Within py-sc-fermi, on r2SCAN's energies with HSE06's band edges, the aluminum nitride AlN is found to have a Fermi energy EF above the valence band maximum at 700 K of 1.59 eV and a log10 valence-band hole density (cm⁻³, T = 700 K) of 8.8.

the magnesium zinc sulfide MgZnS2 (P-4m2, #115) was studied in py-sc-fermi, on r2SCAN's energies with HSE06's band edges, where its Fermi energy EF above the valence band maximum at 700 K equals 1.42 eV and its log10 valence-band hole density (cm⁻³, T = 700 K) equals 10.5.